Compound; Space group; Functional; Remark; Magnetic moment per atom [μB per atom]
Zr₈Si₇O₃₂As; I-4; PBE0; the magnetic order is undecided; 0.02
PdCuKS₅; P2₁/m; r²SCAN+rVV10; -; 0.00
SnPt₂₄Ca₇O₄₈; Cmmm; DFT (r2SCAN); -; 0.00
TiMnNdCaO₆; Pc; DFT (r2SCAN); 4f moments left out; 0.00
Al₅La₃O₁₂ garnet; -; hybrid DFT (HSE06); -; 0.00
Ta₂MgBa₃O₉; P6₃/mmc; hybrid DFT (HSE06); -; 0.00
Yb₂BaO₄; Pnma; DFT (r2SCAN); the magnetic order is undecided; 0.29
SnO2; Pbcn; DFT (r2SCAN); -; 0.00